Calculations on GaAcO$_{3}$ (Cm, no. 8) with PBEsol yield a theoretical smallest direct gap of 2.59 eV.

With HSE06, we obtain for selenium(IV) oxide (Pnma, no. 62) a theoretical smallest direct gap of 5.22 eV.

With HSE06, we obtain for TlGa2AsSe6 (P1) a theoretical smallest direct gap of 2.11 eV.

With HSE06, we obtain for Sn$_{2}$CdPb$_{2}$Te$_{5}$ (R-3m, no. 166) a theoretical smallest direct gap of 0.78 eV.

With HSE06, we obtain for chalcopyrite silver aluminium selenide a theoretical smallest direct gap of 2.31 eV. Experimentally, AgAlSe2 (I-42d) has a band gap of 2.55 eV (chalcopyrite).

With HSE06, we obtain for TaLaSr$_{2}$O$_{6}$ (P2$_{1}$/c, no. 14) a theoretical smallest direct gap of 5.50 eV.

Calculations on NbTe$_{4}$I (P-1, no. 2) with HSE06 yield a theoretical smallest direct gap of 0.86 eV.

With HSE06, we obtain for GaInBeSe$_{4}$ (I-4, no. 82) a theoretical smallest direct gap of 2.47 eV.